When Mn on Al's site at the antiphase boundary on (111) in Al3Sc in Pm-3m (with a shift of 1/2[1-10]) is calculated with DFT (r2SCAN) (remark: not checked against measurements), the segregation energy at the site closest to the fault plane (negative = bound) is 0.050 eV, the segregation energy at the lowest-energy site near the fault (negative = bound) is -0.414 eV and the Δγ per 1% of sites (dilute random solution estimate) is -0.7 mJ/m². We ran LAK on r2SCAN geometries on a Ga atom (bonded to 4 O at 1.77 to 1.88 Å) in a-InGaZnO4 (low density, 5.53 g/cc) (quenched sample no. 7, free of defects) (remark: such values missed their lab check; a learned potential made the glass) and found that its ⁷¹Ga NMR quadrupolar coupling parameter C_Q is -24.2 MHz. When the aqueous-phase reaction between HF and Si(GeH3)(SiH3)2(SiH2OH) forming SiH2F(OH) and SiH(GeH3)(SiH3)2 (pure water as a continuum only, non-dissociated solutes at 1 mol/L) is calculated with LC-ωPBE-D3(BJ)/SMD//B3LYP-D4 (remark: checked against only a few measurements; the continuum hydrates HF too weakly), the free-energy change ΔG from reactants to products at 25 °C is -120.1 kJ/mol. We ran r2SCAN+rVV10 on the (110) surface of non-polar orthorhombic (Pbcn) Hf0.5Zr0.5O2 (with water at a chemical potential of -1.0 eV from a free molecule's energy at 0 K, lowest termination found) (remark: not checked against measurements) and found that its surface energy is 1.75 J/m² and its water coverage is 0 H2O per nm². We ran optB88-vdW//rev-vdW-DF2 on the reaction Al(C2H5)3Br* → Al(C2H5)3* + Br* on Al-terminated Al3Ti(110) (remark: the same calculation in rev-vdW-DF2 missed its lab check; a reactant or product has no intact minimum) and found that its reaction barrier measured from the adsorbed reactant is 0.34 eV. When one NH3 molecule in normal-density SiO2 continuous random network generated by bond switching (static geometry at the minimum-energy site of one simulation cell, centre 2.28 Å from the closest atom of the guest-free glass, closest contact N···Si = 2.01 Å) is calculated with r2SCAN+rVV10 (remark: the glass is a bond-switching model), the sum of the net Bader charges of the molecule's atoms is 0.06 e, the longest intramolecular bond length is 1.023 Å, the maximum displacement d_max of any glass atom is 0.33 Å and the distortion energy of the glass matrix is 1.15 eV. We ran RPBE//rev-vdW-DF2 on the reaction AlH(N(CH3)2)2* → Al(N(CH3)2)2* + H* on Al-terminated θ-CuAl2(001) (remark: this method puts whole depositions too far uphill) and found that its reaction energy relative to isolated adsorbed species, without coadsorbate interactions is 0.23 eV. When the ligand transfer O* + CF4 → O-CF3* + F*, which hands F to a top Mo atom (originally bonded to 6 O) on MoO3(010) (α phase, bare surface) (cell area 1.29 nm²) is calculated with rev-vdW-DF2//r2SCAN+rVV10 (remark: not checked against measurements; the slab may be too thin), the E_ads before reaction (negative = bound) is -0.11 eV and the reaction energy from the separated reactants to the product is 0.47 eV. When the surface reaction WCl6* + B* ⟶ WCl5* + BCl* on the W(110) slab is calculated with harmonic transition-state theory on r2SCAN+rVV10//rev-vdW-DF2 (remark: the same calculation in rev-vdW-DF2 missed its lab check on barriers; only an estimate, as no saddle converged; further bonds break past the saddle), the log10(kf/s⁻¹) at 200 °C, per site at unit coverages is 5.3, the log10(kf/s⁻¹) at 300 °C, per site at unit coverages is 6.6, the log10(kf/s⁻¹) at 400 °C, per site at unit coverages is 7.5 and the log10 of the reverse rate constant in s⁻¹ at 300 °C, per site at unit coverages is -22.8. We ran DFT (LDA) on ZnO (wurtzite), Mg content 58.3% of cation sites (zero stress, one Mg28Zn20O48 special quasirandom structure (SQS), single-domain) (remark: not checked against measurements) and found that its elastic stiffness coefficient c11 (Voigt notation) is 209 GPa, its elastic stiffness coefficient c12 (Voigt notation) is 121 GPa, its elastic stiffness coefficient c13 (Voigt notation) is 110 GPa, its elastic stiffness coefficient c33 (Voigt notation) is 177 GPa and its elastic stiffness coefficient c44 (Voigt notation) is 47 GPa. When an O atom (bonded to 2 In and 2 Zn; 3.28 Å from the defect) at an O vacancy holding one H (charge -1; as H on metal; the missing O was bonded to 2 In and 2 Zn; nearest metals Zn at 2.0 Å, In at 2.1 Å, In at 2.3 Å, Zn at 2.4 Å and Ga at 2.7 Å) in amorphous indium gallium zinc oxide with an atomic ratio of In:Ga:Zn = 2:1:2 is calculated with DFT (r2SCAN) (remark: not checked against measurements; a learned potential made the glass; it may ionize in a larger cell; metals trap two of the electrons, and in HSE06 such forms are almost never as stable as charge +1; without the cell's charged background, about 0.2 eV higher per unit of positive charge; with the core hole its sign may differ), the O 1s XPS binding energy shift (initial-state approximation) referenced to the mean of all O sites in the defect-free film is 0.10 eV and the ΔEB(O 1s, initial state) with respect to the same site in the defect-free cell is -0.06 eV. When gaseous NiMe2 (name: dimethylnickel) is calculated with r2SCAN-D4//ωB97X-D3(BJ) (remark: not checked against measurements; the double hybrid and the other functionals disagree; a ground state's spin is unsure), the VEA is 1.16 eV. When the oxidative attack of HO2⁻ on the Si–Si bond of the SiH2F–SiH3 cluster model of Si in water (multistep oxidation in 1 M etchant with 3 extra explicit solvent waters) is calculated with ωB97M-V/SMD//B3LYP-D4 (remark: this method missed its lab check), the Gibbs energy change ΔG for forming the prereaction complex from the separated reactants at 25 °C is 22.1 kJ/mol, the Gibbs energy change from the separated reactants to the first intermediate (adduct) at 25 °C is 8.6 kJ/mol, the Gibbs energy of the second transition state relative to the separated reactants (Si-O forms and Si-O breaks, 25 °C) is 16.0 kJ/mol, the G_rel of intermediate 2 (adduct, 25 °C, reference: reactants at infinite separation) is -34.9 kJ/mol, the Gibbs energy of the third transition state relative to the separated reactants (Si-O forms, Si-Si breaks and O-O breaks, 25 °C) is -1.1 kJ/mol and the G(product complex) − G(separated reactants) at 25 °C is -562.6 kJ/mol. When an H atom (of a hydroxyl; nearest O at 0.994 and 1.73 Å; its O has In at 2.14 Å (which has 5 O), In at 2.20 Å (6 O), Zn at 2.47 Å (5 O)) at interstitial H (charge +1; as a hydroxyl; nearest metals In at 2.5 Å, In at 2.7 Å, In at 2.7 Å, Zn at 2.8 Å and Zn at 3.0 Å) in amorphous indium gallium zinc oxide with an atomic ratio of In:Ga:Zn = 5:1:6 is calculated with LAK on r2SCAN geometries (remark: such values missed their lab check, which had only other elements; a learned potential made the glass), the ²H quadrupolar coupling constant (C_Q) is 0.205 MHz and the η (EFG) is 0.09. We ran r2SCAN+rVV10 on the reaction [C4H9S]* + Hf(NMe2)4 → NMe2* + [C4H9S]Hf(NMe2)3 (Hf(NMe2)4 = tetrakis(dimethylamido)hafnium) at a full inhibitor layer of butanethiol (bound by BuSH + OH* → C4H9S* + H2O; 3.3 per nm²) on a-HfO2 slab with 6.7 surface OH per nm² (supercell area of 1.19 nm²) (remark: not checked against measurements; one patch of a glass that a learned potential made) and found that its reaction energy to the adsorbed products, relative to the separated reactants is -0.31 eV and its ΔE_rxn (separated reactants → separated products) is 0.03 eV. We ran rev-vdW-DF2//r2SCAN+rVV10 on the reaction RuCp2 → C10H9Ru* + H* (by C-H scission; RuCp2 = bis(cyclopentadienyl)ruthenium) at a full inhibitor layer of pyridine (bound by pyridine → pyridine*; 2.5 per nm²), less one molecule per cell, on Ru(0001) (clean surface) (supercell area of 1.57 nm²) (remark: not checked against measurements; from a constrained structure, not a true saddle) and found that its transition-state energy relative to the separated reactants is -0.41 eV, its activation energy from the adsorbed state is 0.10 eV and its change in transition-state energy due to the inhibitor (inhibited − uninhibited, most favorable site on each) is 1.31 eV. When the gas-phase reaction P(OiPr)3 → P(OH)(OiPr)2 + propene is calculated with PBE0-D3(BJ) (remark: not checked against measurements), the Δ‡H at 298 K (one step) is 229.4 kJ/mol and the activation entropy ΔS‡ at T = 298 K and p = 1 bar for a single step is 11 J/(mol K). We ran CCSD(T)//ωB97X-D3(BJ) on the gas-phase dissociation SnH2Me → SnHMe + H (remark: not checked against measurements) and found that its dissociation energy at 0 K is 1.98 eV. When the gas-phase dissociative electron attachment e⁻ + Ti(NH2)3(NMe2) → Ti(NH2)3 + NMe2⁻ is calculated with PBE0-D3(BJ)//ωB97X-D3(BJ) (remark: not checked against measurements), the minimum energy thermochemically required for the reaction at 0 K is 2.67 eV. When the etch reaction HfF4(s) + 4 HCl(g) → HfCl4(g) + 4 HF(g) of HfF4(s) in C2/c is calculated with rev-vdW-DF2//r2SCAN+rVV10 (remark: only r2SCAN+rVV10 has a lab check's verdict), the overall reaction energy, normalised to the number of atoms removed is 2.81 eV. When the reaction Al(CH3)3(g) → Al(CH3)2* + CH3* (dissociative adsorption; Al(CH3)2 goes to the As atom and CH3 to the Ga atom) at a threefold atom at the trench's edge and the dimer atom that it bears (bare Ga and bare As) on clean GaAs(001)-β2(2×4) (2.55 nm² cell) is calculated with r2SCAN+rVV10, the Al-As bond length of the newly formed bond in the product is 2.43 Å and the C-Ga bond length of the newly formed bond in the product is 1.98 Å. We ran rev-vdW-DF2 on Ir(211) slab with a NH adsorbate layer (A = 1.09 nm²) and found that its ΔEf per adsorbate at 0.9 nm^-2 vs. NH3(g) and H2(g), mean is -0.43 eV, its ΔEf per adsorbate at 3.7 nm^-2 vs. NH3(g) and H2(g), mean is -0.19 eV, its ΔEf per adsorbate at 5.5 nm^-2 vs. NH3(g) and H2(g), mean is 0.01 eV, its ΔEf per adsorbate at 7.3 nm^-2 vs. NH3(g) and H2(g), mean is 0.16 eV, its ΔEf per adsorbate at 9.1 nm^-2 vs. NH3(g) and H2(g), mean is 0.29 eV and its ΔEf per adsorbate at 11.0 nm^-2 vs. NH3(g) and H2(g), mean is 0.38 eV. We ran PBEsol with a finer k-mesh on r2SCAN+rVV10 geometries on (111)-oriented polar orthorhombic Hf0.5Zr0.5O2 (space group Pca2_1) between short-circuited (0001)-oriented ruthenium electrodes (6 cation planes thick, ordered alloy, hcp Ru strained to fit the film, abrupt single-domain model, polarization counted from cubic fluorite, with 1/2 H added for each outermost cation at its top interface) (remark: not checked against measurements) and found that its energy asymmetry between the polar states, E(Pup) − E(P_down) is -0.20 J m-2. When the gas-phase reaction MgCp(tBu) → MgCp + tBu is calculated with r2SCAN-D4//PBE0-D3(BJ) (remark: not checked against measurements), the BDE at 298 K is 172.1 kJ/mol.